Formula  System  Theory  Remark  Result
amorphous In-Ga-Zn oxide (In:Ga:Zn = 4:2:3)  In atom (neighbours O at 2.02, 2.06, 2.14, 2.15 and 2.25 Å; nearest metal In at 3.26 Å; 4.81 Å from the defect) at an O vacancy with one H 3.5 Å away (charge 0; as H on metal; the missing O was bonded to 1 In, 1 Ga and 2 Zn; the metals nearest to the vacant site are In at 1.7 Å, In at 2.2 Å, In at 2.3 Å, Zn at 2.9 Å and Ga at 3.4 Å)  LAK on r2SCAN geometries  not checked against measurements; a learned potential made the glass; the isotropic part lacks core polarization; this form is never the stable one in HSE06  isotropic ¹¹⁵In hyperfine coupling 68.9 MHz; principal ¹¹⁵In hyperfine value (smallest in size) 66.4 MHz; principal ¹¹⁵In hyperfine value (middle in size) 66.6 MHz; principal ¹¹⁵In hyperfine value (largest in size) 73.7 MHz
amorphous In-Ga-O with In:Ga = 1:2  In atom (neighbours O at 2.11, 2.14, 2.20, 2.24 and 2.32 Å; H at 1.87 Å; nearest metal Ga at 3.02 Å; 1.87 Å from the defect) at an O vacancy with one H 2.5 Å away (charge 0; as H on metal; the missing O was bonded to 1 In and 3 Ga; the metals nearest to the vacant site are Ga at 1.8 Å, Ga at 2.0 Å, Ga at 2.3 Å, In at 2.6 Å and Ga at 3.2 Å)  HSE06 on r2SCAN geometries  not checked against measurements; a learned potential made the glass; this method's Ga and In couplings were 30 to 70% too small in two measured radicals; the isotropic part lacks core polarization; this form is never the stable one in HSE06  isotropic ¹¹⁵In hyperfine coupling -54.8 MHz; principal ¹¹⁵In hyperfine value (smallest in size) -49.5 MHz; principal ¹¹⁵In hyperfine value (middle in size) -56.9 MHz; principal ¹¹⁵In hyperfine value (largest in size) -57.9 MHz
non-crystalline In–Ga–Zn oxide with [In]:[Ga]:[Zn] = 5:1:6  In atom (neighbours O at 2.08, 2.13, 2.17 and 2.27 Å; H at 2.00 Å; nearest metal Zn at 3.01 Å; 2.0 Å from the defect) at an O vacancy holding one H (charge 0; as H on metal; the missing O was bonded to 2 In and 2 Zn; nearest metals In at 1.7 Å, In at 2.1 Å, Zn at 2.5 Å, Zn at 2.7 Å and Zn at 2.9 Å)  r²SCAN  not checked against measurements; a learned potential made the glass; it may ionize in a larger cell; this method's Ga and In couplings were 30 to 70% too small in two measured radicals; the isotropic part lacks core polarization; this form is never the stable one in HSE06  isotropic ¹¹⁵In hyperfine coupling 389 MHz; principal ¹¹⁵In hyperfine value (smallest in size) 363 MHz; principal ¹¹⁵In hyperfine value (middle in size) 364 MHz; principal ¹¹⁵In hyperfine value (largest in size) 441 MHz
amorphous InGaZnO4 of low density (4.75 g/cm³)  In atom (neighbours O at 2.06, 2.09, 2.18, 2.20 and 2.23 Å; nearest metal Zn at 2.95 Å; 6.76 Å from the defect) at an O vacancy with one H 3.1 Å away (charge 0; as H on metal; the missing O was bonded to 1 In, 1 Ga and 1 Zn; the metals nearest to the vacant site are In at 1.7 Å, Zn at 2.2 Å, Zn at 3.2 Å, In at 3.4 Å and Ga at 3.4 Å)  HSE06 on r2SCAN geometries  not checked against measurements; a learned potential made the glass; this method's Ga and In couplings were 30 to 70% too small in two measured radicals; the isotropic part lacks core polarization; this form is never the stable one in HSE06  isotropic ¹¹⁵In hyperfine coupling 20.6 MHz; principal ¹¹⁵In hyperfine value (smallest in size) 20.4 MHz; principal ¹¹⁵In hyperfine value (middle in size) 20.5 MHz; principal ¹¹⁵In hyperfine value (largest in size) 20.9 MHz
non-crystalline In–Ga–Zn oxide with [In]:[Ga]:[Zn] = 2:1:1  In atom (neighbours O at 2.08, 2.10, 2.18, 2.25, 2.30 and 2.55 Å; nearest metal Ga at 3.11 Å; 2.35 Å from the defect) at an O vacancy with one H 2.4 Å away (charge 0; as H on metal; the missing O was bonded to 1 In and 2 Ga; the metals nearest to the vacant site are In at 1.8 Å, In at 2.4 Å, Ga at 2.6 Å, Zn at 3.0 Å and Ga at 3.5 Å)  r²SCAN  not checked against measurements; a learned potential made the glass; this method's Ga and In couplings were 30 to 70% too small in two measured radicals; the isotropic part lacks core polarization; this form is never the stable one in HSE06  isotropic ¹¹⁵In hyperfine coupling 5.0 MHz; principal ¹¹⁵In hyperfine value (smallest in size) -2.8 MHz; principal ¹¹⁵In hyperfine value (middle in size) -4.0 MHz; principal ¹¹⁵In hyperfine value (largest in size) 21.8 MHz
amorphous In-Ga-O with In:Ga = 1:1  metal with the most spin at an O vacancy holding one H (charge 0; with one electron trapped on metals)  LAK on r2SCAN geometries  not checked against measurements; a learned potential made the glass; the isotropic part lacks core polarization; such forms are almost never the stable ones; some sites may ionize in a larger cell; some sites have a separate and much higher structure than the next lower charge's  isotropic ¹¹⁵In hyperfine coupling (mean over 7 sites where that is In) 5775 MHz; isotropic ¹¹⁵In hyperfine coupling (lowest of 7 sites where that is In) 2722 MHz; isotropic ¹¹⁵In hyperfine coupling (highest of 7 sites where that is In) 8032 MHz; scatter (1σ) of the isotropic ¹¹⁵In hyperfine coupling (over 7 sites where that is In) 2123 MHz; isotropic ¹¹⁵In hyperfine coupling (mean over the 3 sites where it's bonded to 3 O) 5271 MHz; isotropic ¹¹⁵In hyperfine coupling (mean over the 4 sites where it's bonded to 4 O) 6153 MHz